## BaMgS₂ in #36
HSE06 results
computed smallest direct gap: 3.44 eV

## SeO2 in P212121
HSE06 results
computed smallest direct gap: 4.81 eV